Calculated properties

## trigonal NbTi2Se3Te3 (P3m1, trigonal)
r²SCAN+rVV10 results
density of states within about 0.2 eV of the Fermi level: 0.518 states/eV per atom

## hexagonal SnPtU (P-62m, hexagonal)
HSE results
density of states within about 0.2 eV of the Fermi level: 0.379 states/eV per atom
spin polarisation near the Fermi level: 62.98 %
largest spin moment on one atom: 2.622 μB